DFT results

Compound	Symmetry	System	Functional	Remark	Result	lab value
tristrontium tungstate	No. 14	-	HSE06	-	net magnetization 0.00 μB per atom	-
Ge<sub>3</sub>AsP<sub>2</sub>	No. 12	-	AMSET without the carriers' screening of phonons (r²SCAN's bands fitted to HSE06's, with spin-orbit coupling)	-	Seebeck coefficient calculated with AMSET at 600 K and an electron concentration of 10¹⁹ cm⁻³ -403 μV K⁻¹; Fröhlich scattering rate for electrons in the pristine material at 600 K 19.5 per ps; polar optical phonon (POP) fraction of intrinsic electron scattering at 600 K 64 %; electrical conductivity at an electron concentration of 10¹⁹ cm⁻³ and 600 K (AMSET) 118 S/cm	-
thortveitite-type calcium pyroarsenate	-	-	r²SCAN	-	volume 14.4 Å3/atom	-
L21 Co<sub>2</sub>MnAl	-	-	r²SCAN	-	volume 11.3 Å3/atom	-
Ag<sub>4</sub>Mo<sub>5</sub>O<sub>17</sub> (silver molybdenum oxide)	No. 2	-	HSE06	-	calculated minimum direct energy gap 3.27 eV; density 5.25 g/cc; ΔE vs. competing phases -6 meV per atom	-
Ba<sub>3</sub>ZnO<sub>4</sub> (barium zinc oxide)	No. 11	-	r²SCAN	-	volume 18.7 Å3/atom	-
Ca<sub>5</sub>CrN<sub>5</sub> (calcium chromium nitride)	No. 12	-	r²SCAN+rVV10	-	maximum directional lattice thermal conductivity at 300 K from the Boltzmann transport equation with r2SCAN 4.42 W/(m·K)	-
V<sub>3</sub>P (vanadium phosphide)	No. 86	-	r²SCAN	-	hyperbolic window width ΔE 0.00 eV; C* value in CIELAB colour space 2; L* colour parameter 81; a* (redness/greenness) 1; color coordinate b* 2.3; minimum plasma energy over polarizations 1.77 eV	-
Y<sub>3</sub>GaO<sub>6</sub> (yttrium gallium oxide)	No. 36	temperature: 300, grain: 1	r²SCAN	-	c-axis lattice thermal conductivity at 300 K from the Boltzmann transport equation with r2SCAN 7.20 W/(m·K)	-
ordered inverse spinel zinc orthotitanate	-	-	r²SCAN+rVV10	-	calculated bandgap 2.77 eV	Zn2TiO4 (cubic inverse spinel, Fd-3m): optical gap 3.56 eV (direct Tauc plot, phase assigned within multiphase powder, diffuse reflectance Tauc plot)
Ni<sub>3</sub>Pt<sub>2</sub>B<sub>2</sub> (nickel platinum boride)	No. 12	-	r²SCAN	-	E<sub>form</sub> -0.24 eV atom⁻¹	-
LiAlTe2	I-42d	carriers: holes, per-atom: 0.05	r²SCAN	-	r2SCAN T<sub>c</sub> for p-type doping of 0.05 holes per atom 0.8 K; r2SCAN-based critical temperature for superconductivity in anisotropic theory under p-type doping of 0.05 holes per atom 0.9 K; electron-phonon coupling strength calculated with r2SCAN at a hole concentration of 0.05 per atom 0.54; r2SCAN logarithmically averaged phonon energy ħω_log at a doping of 0.05 holes per atom 6.4 meV	-
LiNb<sub>2</sub>O<sub>5</sub> (lithium niobium oxide)	No. 2	-	r²SCANh	the magnetic order is undecided	maximum on-site magnetic moment 0.43 μ_B; saturation magnetic polarisation J<sub>s</sub> 0.13 T; ferromagnetic stabilization energy relative to the lowest competing magnetic order 1 meV per magnetic atom	-
Cs-Bi compound Cs<sub>5</sub>Bi<sub>2</sub>	No. 72	-	r²SCAN	-	volume 56.5 Å3/atom	-
V<sub>6</sub>RhSi (vanadium rhodium silicide)	No. 200	-	r²SCAN, with independent particles	-	Im(ñ) of the film at 193 nm 2.44; film RI at 193 nm 1.34	-
AgCuAl<sub>2</sub>S<sub>4</sub> (silver copper aluminum sulfide)	No. 82	(110) surface plane	r²SCAN	-	surface energy γ 0.81 J/m2	-
Mg2TeSe	P-4m2	-	r²SCAN+rVV10	-	compression modulus 44 GPa	-
CdBeO<sub>2</sub> (cadmium beryllium oxide)	No. 122	-	r²SCAN	-	compression modulus 154 GPa	-
Y-Zn-Sn compound YZnSn	No. 194	(0001) surface plane	r²SCAN+rVV10	-	workfunction 2.27 eV	-
Hf<sub>2</sub>Te (hafnium telluride)	No. 194	(0001) surface plane	r²SCAN+rVV10	-	workfunction 4.86 eV	-
antifluorite Li2S	Fm-3m	-	HSE06	-	calculated minimum direct energy gap 5.39 eV	-
copper(II) sulfide	No. 166	no spin	r²SCAN	-	E<sub>form</sub> -0.22 eV atom⁻¹	CuS (hexagonal, P63/mmc): formation enthalpy -53 kJ/mol
germanium disulfide	No. 122	-	HSE06	-	calculated minimum direct energy gap 3.85 eV	-
Li<sub>4</sub>Sn<sub>3</sub>V<sub>5</sub>O<sub>16</sub> (lithium tin vanadium oxide)	No. 1	-	r²SCAN	-	volume 10.7 Å3/atom	-
PrZn<sub>2</sub>Ge<sub>2</sub> (praseodymium zinc germanide)	No. 139	-	Meep, on r²SCAN	-	wire-grid extinction ratio (ER) at λ = 193 nm 12.2 dB; 193 nm transmittance as a wire-grid polarizer 30 %	-
potassium triniobate	No. 63	-	a fit to the RPA's screening (on r²SCAN's bands)	-	range-separation parameter μ 1.32 Å⁻¹	-
anti-post-perovskite V<sub>3</sub>PN	-	-	r²SCAN	-	volume 11.0 Å3/atom	-
LaVO4	P21/c	-	HSE06+D3	-	calculated minimum direct energy gap 5.41 eV; density 5.21 g/cc; ΔE vs. competing phases 6 meV per atom	-
InGeSe	R-3m	-	HSE06 with spin-orbit coupling where it matters, over all directions	-	m<sub>e</sub>* 0.08 m₀	-
strontium disilicide	No. 164	-	G0W0@r²SCAN	-	τ<sub>e</sub> at 2 eV (G₀W₀) 7.8 fs; hot-electron inelastic mean free path at 2 eV calculated with G0W0 4.8 nm; hot-electron inelastic mean free path at 5 eV calculated with G0W0 1.8 nm; G0W0 hole lifetime at 2 eV 5.7 fs; inelastic scattering length of holes at 2 eV in the G0W0 approximation 3.0 nm	-
Pd-In compound Pd<sub>2</sub>In<sub>3</sub>	No. 164	-	r²SCAN, from the Fermi surface	-	mean intraband plasma frequency 5.75 eV	-
Pd-In-Sn compound PdInSn<sub>2</sub>	No. 123	-	r²SCAN+rVV10	-	density 8.66 g/cc; ΔE vs. competing phases 340 meV per atom; cohesive energy 3.50 eV atom⁻¹; density of states at the Fermi energy 0.39 per eV per atom	-